| compound | symmetry | case | functional | remark | result |
|---|---|---|---|---|---|
| bare W(110) surface | - | ordered monolayer of the carboxylic acid C13H10O2 (R-COOH → RCOO* + ½ H2, R = biphenyl-4-yl), 1-molecule cell, 3.54 molecules/nm² | optB88-vdW on rev-vdW-DF2 geometries | this kind of calculation missed its lab check; such changes were mostly too negative; noisy by about 0.05 eV; a carboxylate has bent over, and binds through its carbon too | change in work function on coating -0.87 eV |
| BN | F-43m | Si on B's site, charge 0, spin 1/2, about C3v symmetry, nucleus: N with 4 B at 1.55 to 1.57 Å, 3.94 Å from the atom with the most spin, mean of 3 alike | HSE06 | this charge is never the stable one; the cell is far too small for this state | principal ¹⁴N hyperfine value (smallest in size) 16.6 MHz; principal ¹⁴N hyperfine value (middle in size) 16.6 MHz; principal ¹⁴N hyperfine value (largest in size) 16.7 MHz; core-polarization part of the isotropic ¹⁴N hyperfine coupling 0.41 MHz |
| amorphous Si$_{2}$N$_{2}$O terminated with 1.7 NH$_{2}$, 3.4 OH and 3.4 NH groups per nm² | - | etch step (*N)(*O)2Si(OH) + H2O(g) + H2O(g) → (*O)2Si(OH)2 + *NH + H2O(g) (H2O breaking the Si-N back bond, with a second H2O as the proton's relay), four-coordinate Si site, Si-O = 1.62/1.63/1.63 Å and Si-N = 1.71 Å in the initial state, 1.71 Å bond dissociates, 1.18 nm² periodic cell | r²SCAN+rVV10 | one patch of a glass that a learned potential made; one site of one small amorphous model; the surface is metastable, as it has a lower form | Si-O distance at the transition state (a bond that the reaction forms) 1.78 Å; O-H distance at the transition state (a bond that the reaction forms) 1.32 Å; N-H distance at the transition state (a bond that the reaction forms) 1.46 Å; O-H distance at the transition state (a bond that the reaction breaks, shorter of two) 1.09 Å; O-H distance at the transition state (a bond that the reaction breaks, longer of two) 1.12 Å; Si-N distance at the transition state (a bond that the reaction breaks) 1.98 Å |
| germanium (100) surface in the 2×1 reconstruction with one hydrogen atom at each end of every dimer | - | etch step (*Ge)2(*GeH)GeH + Br(g) → (*Ge)2(*GeH)Ge• + HBr(g) (Br• taking H), A$_{cell}$ = 1.28 nm² | r²SCAN+rVV10 | this method missed its lab check on barriers; no saddle was found; semilocal DFT tends to lower or remove radicals' barriers; the barrier from the intact adsorbed state is unknown; the path is probably at a poor site | activation barrier (from the start of the path) 0.00 eV; overall barrier (largest rise from any state to a later one, desorption included) 0.28 eV |
| a single Ni adatom on Rh(100) | - | - | RPBE | the same calculation in r2SCAN+rVV10 missed its lab check on metal adatoms | adsorption energy from the free atom (negative if bound) -3.701 eV |
| cubic aluminium | Fm$\bar{3}$m, #225 | yttrium diffusing by the vacancy mechanism, substituting for Al, as a complex with a vacant Al site | r2SCAN | not checked against measurements | migration barrier (in all three dimensions) 0.64 eV; top of the highest hop in which the guest moves (above the lowest guest-vacancy pair) 0.44 eV; solute-vacancy binding energy (positive if they attract) 0.22 eV |
| alpha-aluminum(III) oxide | R$\bar{3}$c, #167 | $\mathrm{Ni_{Al}}$ center, spin magnetic moments of 0 and 1 μB in charge states +1 and 0, respectively | HSE06 | such values missed their lab check | emission width at 0 K (electron capture at charge +1) 0.72 eV |
| β-trisilicon tetranitride | P6$_{3}$/m, #176 | nearest-neighbor $\mathrm{Al_{Si}}$–$\mathrm{C_{N}}$ pair, minimum-energy configuration at every charge state | r2SCAN | not checked against measurements | relaxation volume (charge +1, Fermi level at the valence band top) 5.8 Å³; relaxation volume (charge +1, Fermi level at the conduction band bottom) 8.1 Å³ |
| ordered Hf$_{0.5}$Zr$_{0.5}$O$_{2}$ | P2$_{1}$, #4 | $\mathrm{Pd_{Hf}}$ center, ordered phase of the alloy | r²SCAN with HSE06 band edges | - | zero phonon line (hole capture at charge -2) 2.89 eV; relaxation energy (hole capture at charge -2) 1.16 eV; mean phonon energy (hole capture at charge -2) 38 meV; lower bound on the Huang Rhys factor (hole capture at charge -2) 30.2; classical barrier to nonradiative capture (hole capture at charge -2) 0.65 eV; emission width at 300 K (hole capture at charge -2) 0.63 eV |
| monoclinic hafnium(IV) oxide | - | nearest-neighbor $\mathrm{Y_{Hf}}$–$\mathrm{V_{O}}$ pair, 3-fold Hf-coordinated O site, mean distance 2.08 Å, total magnetic moment 0 μB for q = -1 and 1 μB for q = -2 | r2SCAN | the pair isn't bound at some charges; one charge would lose its carrier to a band; the host also self-traps holes; such energies were too low in their lab check | vertical emission energy if radiative (hole capture at charge -2) 3.98 eV |
| alpha-quartz silicon(IV) oxide | - | nearest-neighbor $\mathrm{Al_{Si}}$–$\mathrm{C_{Si}}$ pair, spin magnetic moments of 1 and 0 μB in charge states 0 and -1, respectively | HISS | other motions may carry the capture; the carrier changes its orbital on the way; one vibration describes it poorly; such barriers missed their lab check, and real ones can be far lower | Marcus capture barrier (electron capture at charge 0) 1.67 eV |
| gallium monophosphide | - | nearest-neighbor $\mathrm{N_{P}}$–$\mathrm{S_{P}}$ pair, charge 0, spin 1/2, about Cs symmetry, nucleus: S with 4 Ga at 2.40 to 2.59 Å, part of the defect, 2.59 Å from the atom with the most spin | HSE06 | this charge is never the stable one | quadrupole coupling eQVzz/h of ³³S 6.01 MHz; field-gradient asymmetry η 0.21; net spin on the atom (in its Voronoi cell) 0.058 electrons; net s spin on the atom (in its PAW sphere) 0.016 electrons; net p spin on the atom (in its PAW sphere) 0.011 electrons; net d spin on the atom (in its PAW sphere) 0.005 electrons |
| cubic carbon | Fd$\bar{3}$m, #227 | nearest-neighbor $\mathrm{Sn_{C}}$–$\mathrm{V_{C}}$ pair, spin magnetic moments of 1 and 0 μB in charge states -1 and -2, respectively | HISS | such values missed their lab check | emission width at 0 K (electron capture at charge -1) 0.16 eV; emission width at 0 K (hole capture at charge -2) 0.15 eV |
| missing C atom near the SiO$_{2}$/4H-SiC(1$\bar{1}$00) interface | - | 0.2 Å from interface 2 inside the 4H-SiC, coordinated by 1 O and 3 Si | HSE06 | one site in one model; a metastable level; the defect moves or rebonds away from this site; includes a wider rearrangement of the stack; this method missed its lab check; includes rebonding | vertical level above valence band of 4H-SiC (charge +1 to 0) 1.27 eV; relaxation energy after the vertical transition (charge +1 to 0) 1.19 eV; mass-weighted displacement ΔQ between the charge states (+1/0) 4.1 amu^½ Å |
| hydroxylated hexagonal La$_{2}$O$_{3}$(0001) (10.0 OH/nm²) | - | O atom (in C4H13N2OZr; bonded to H and Zr; accepting an H bond from O) of the adsorbed product of the step O-Zr(NMe2)3* + H2O → O-Zr(NMe2)2(OH)* + HNMe2 (earlier: Zr(NMe2)4 binds at O-H and loses NMe2 as HNMe2), at a coverage of 0.83/nm² | r²SCAN ΔSCF on r²SCAN+rVV10 geometries | its lab check passed, but had no case like this; one of several forms of this termination; the surface is metastable, as it has a lower form; the product may have lower forms; a little less sure, as it converged slowly | core-level O 1s binding energy (from the vacuum level of the adsorbate-free surface, calibrated to one measured line) 534.29 eV |
| gallium mononitride | - | nearest-neighbor $\mathrm{Be_{Ga}}$–$\mathrm{Li_{i}}$ pair, charge 0, atom: Be with 4 N at 1.70 to 1.97 Å and 1 Li at 2.10 Å, part of the defect | HSE06 ΔSCF on r²SCAN geometries | such values missed their lab check, which had only other elements | core-level Be 1s binding-energy shift (relative to Be on Ga's site at charge -1) 0.72 eV |